First-principles data

Formula & Symmetry & Case & Theory & Result \\
\hline
Al₂LaY & P4/mmm & In-on-Al substitution (In_Al), 1/16 substitution & HSE06 & electronic density of states near the Fermi level (within about 0.4 eV) 0.359 states/eV per atom \\
ditantalum silicide & I4/mcm & Cu-on-Si substitution (Cu_Si), 1/8 substitution & PBEsol & electronic density of states near the Fermi level (within about 0.4 eV) 0.581 states/eV per atom \\
Zr3Ta4C7 & P-1 & neutral Zr vacancy (site 2 of 2), 42-atom cell & SG4 & electronic density of states near the Fermi level (within about 0.4 eV) 0.283 states/eV per atom \\
Pt₅SbSn & P4/mmm & Cd-on-Sb substitution (Cd_Sb), 1/4 substitution & TPSS & electronic density of states near the Fermi level (within about 0.4 eV) 0.291 states/eV per atom \\
CuGa2Te4 & P-42m & I substituting for Te, 1 in 16 & HISS & electronic density of states near the Fermi level (within about 0.4 eV) 0.362 states/eV per atom \\
Mg2TiPd9 & P4/mmm & Sc substituting for Ti, 1 in 4 & PBEsol & electronic density of states near the Fermi level (within about 0.4 eV) 0.843 states/eV per atom \\
Ba₂NaO₉Ta₃ & P3̄m1 & neutral Ba monovacancy (V_Ba), cell size N_atoms = 30 & HSEsol & electronic density of states near the Fermi level (within about 0.4 eV) 0.154 states/eV per atom \\
Fe16Al15Pt & Fm-3m & - & LDA & electronic density of states near the Fermi level (within about 0.4 eV) 1.262 states/eV per atom; spin polarization P close to the Fermi level -37.99 %; maximum spin magnetic moment on a single atom 0.676 μ_B \\